Calculated properties

Calculations on the etch step (*O)2SiF2 + CHF3(g) → (*O)SiF3 + *OCHF2 (CHF3 breaking the Si-O back bond) on (0001) face of alpha-quartz SiO2 bearing 9.7 fluorine atoms per square nanometer (1.44 nm² cell) with rev-vdW-DF2//r2SCAN+rVV10 (remark: not checked against measurements) yield an adsorption energy E_ads before reaction (negative = exothermic) of -0.17 eV, a reaction energy from separated reactants to product of 1.32 eV and a reaction energy ΔE at the best site identified (product minus isolated reactants) of 0.87 eV.
Calculations on the reaction SiHCl3(g) → SiHCl2* + Cl* (dissociative adsorption) at the two atoms of one dimer (bare Si and bare Si) on otherwise Br-covered Si(001)-2×1 (2.36 nm² cell) with r2SCAN+rVV10 (remark: not checked against measurements) yield an E_ads before reaction (negative = bound) of -0.58 eV and a reaction energy relative to the separated reactants of -1.99 eV.
With r2SCAN+rVV10, we obtain for the reaction Si3H8(g) + H* → Si2H5* + SiH4(g) (exchange with a surface group; the molecule's Si atom gives one of its own H atoms to the leaving group, and takes the surface's) at a surface Ge atom on H-terminated Ge(111) (1.25 nm² cell) (remark: not checked against measurements) an E_ads before reaction (negative = bound) of -0.29 eV, an E_rxn (separated products vs. separated reactants) of -0.49 eV, a reaction energy from separated reactants to adsorbed products, before desorption of -0.65 eV and an energy cost of desorbing the gaseous product from the surface of 0.17 eV.
Calculations on the reaction N-HfCl(NH2)2* + NH3 → N-Hf(NH2)3* + HCl (co-reactant's ligand exchange; following N-H* + HfCl4 → N-HfCl3* + HCl and then N-HfCl3* + NH3 → N-HfCl2(NH2)* + HCl and then N-HfCl2(NH2)* + NH3 → N-HfCl(NH2)2* + HCl; the grafted Hf is bonded to one N and three NH2 of the surface) on β-Si3N4(0001) bearing 6.0 NH2 groups and 6.0 NH groups per nm² (1.50 nm² cell) with RPBE//r2SCAN+rVV10 (remark: not checked against measurements) yield an E_ads before reaction (negative = bound) of -0.18 eV, an E_rxn (separated products vs. separated reactants) of 1.50 eV, a reaction energy from separated reactants to adsorbed products, before desorption of 0.23 eV and an energy cost of desorbing the gaseous product from the surface of 1.27 eV.
With ωB97M-V//r2SCAN+rVV10, we obtain for the reaction B2H6(g) → BH3* + BH3(g) (dissociative adsorption) at the two atoms of one dimer (bare Ge and bare Ge) on Si(001)-(2×1) with its surface layer replaced by Ge, otherwise H-covered (2.36 nm² cell) (remark: not checked against measurements) an E_ads before reaction (negative = bound) of -0.43 eV and an E_rxn (separated products vs. separated reactants) of 0.40 eV.
With HSE06-D3(BJ)//r2SCAN+rVV10, we obtain for the reaction SiH4(g) → SiH3* + H* (dissociative adsorption; SiH3 goes to the C atom and H to the Si atom) at two bonded surface atoms (bare Si and bare C) on 4H-SiC (11-20) surface with the remaining sites H-covered (1.07 nm² cell) (remark: not checked against measurements) an E_ads before reaction (negative = bound) of -0.53 eV and a reaction energy relative to the separated reactants of -2.98 eV.